Calculated properties

BaCd$_{11}$ intermetallic in I4$_1$/amd, mercury dopant on a cadmium site (site 2 of 3), on 1 of 22 sublattice sites
functional: r²SCAN
remark: doubtful: the average over energy may be far from the value at the Fermi level itself, and can even change the other way
average DOS within approximately ±0.4 eV of the Fermi level: 0.271 states/eV per atom